Calculated properties

* ScGe2 (Cmcm): r2SCAN meta-GGA resistivity at 300 K 19.3 μΩ cm
* Tb5Zn2Sb (I4/mcm): r2SCAN meta-GGA formation energy -0.58 eV/atom
* In4 Sb3 Se1 (#139): r²SCAN+rVV10 volume 26.9 Å³/atom
* Al2 P4 Sn1 Zn1 (#121), temperature: 300, grain: 20, mass of: Al, mass: 114.8: Boltzmann equation in r²SCAN, with Al's mass set to 114.8 share of the lattice thermal conductivity that is tunnelling between modes at 300 K by the Boltzmann equation in r2SCAN, with one element's mass changed 0.14 %, share of the heat-carrying phonons' scattering that is by four-phonon collisions at 300 K by the Boltzmann equation in r2SCAN, with one element's mass changed 15.4 %, free path beyond which half of the heat is carried at 300 K by the Boltzmann equation in r2SCAN, with one element's mass changed 472.0 nm, lattice thermal conductivity along a at 300 K by the Boltzmann equation in r2SCAN, with one element's mass changed 56.02 W/(m K), lattice thermal conductivity along b at 300 K by the Boltzmann equation in r2SCAN, with one element's mass changed 56.02 W/(m K), lattice thermal conductivity along c at 300 K by the Boltzmann equation in r2SCAN, with one element's mass changed 52.25 W/(m K)
* Hg4 S1 Te3 (#215): HSE06 hybrid DFT formation energy -0.25 eV/atom
* Mg2SiO4 (Fd-3m): r²SCAN+U bulk modulus 192 GPa [measured: bulk modulus = 184 GPa (γ (spinel))]
* NdMg4Ga2 (Cmmm), (061) surface: r2SCAN meta-GGA work function 3.45 eV
* Au3 La3 Ni1(11$\bar{2}$0) (#148), no spin: r²SCAN+rVV10 (remark: perhaps lowered by a distortion) surface energy 1.07 J/m2
* B2 La3 N4 (#71): r2SCAN meta-GGA formation energy -1.52 eV/atom
* trirutile Cr$_{2}$WO$_{6}$, temperature: 300: Boltzmann equation in the hybrid HSE06 (remark: without scattering by spins) mean lattice thermal conductivity at 300 K by the Boltzmann equation in HSE06 24.93 W/(m K), lattice thermal conductivity in its worst direction at 300 K by the Boltzmann equation in HSE06 24.59 W/(m K), ratio of the best direction's lattice thermal conductivity to the worst's at 300 K by the Boltzmann equation in HSE06 1.04
* In4 Mg7 Pr3(100) (#12): r²SCAN+rVV10 work function 3.15 eV
* C1 In2 S1 (#122), temperature: 300, mass of: S, mass: 127.6: Boltzmann equation in r²SCAN, with S's mass set to 127.6 share of the lattice thermal conductivity that is tunnelling between modes at 300 K by the Boltzmann equation in r2SCAN, with one element's mass changed 0.94 %, share of the heat-carrying phonons' scattering that is by four-phonon collisions at 300 K by the Boltzmann equation in r2SCAN, with one element's mass changed 8.9 %, free path beyond which half of the heat is carried at 300 K by the Boltzmann equation in r2SCAN, with one element's mass changed 122.7 nm, lattice thermal conductivity along a at 300 K by the Boltzmann equation in r2SCAN, with one element's mass changed 11.72 W/(m K), lattice thermal conductivity along b at 300 K by the Boltzmann equation in r2SCAN, with one element's mass changed 11.72 W/(m K), lattice thermal conductivity along c at 300 K by the Boltzmann equation in r2SCAN, with one element's mass changed 12.49 W/(m K)
* fully lithiated graphite (LiC$_{6}$), wavelength: 633, thickness: 10: r²SCAN, from the optical spectrum plasma energy of the free electrons 5.89 eV [measured: plasma energy = 5.5 eV (in the basal plane, optical reflectance)]
* ZnGa$_{2}$S$_{4}$ (zinc thiogallate) (#111): r2SCAN meta-GGA bulk modulus 58 GPa
* Bi2 S4 Sn1 (#166): strained cells' levels (r²SCAN, without spin-orbit coupling) electrons' deformation potential 4.1 eV
* Ag3 K2 P2 Rb1 (#166): r²SCAN+rVV10 volume 26.2 Å³/atom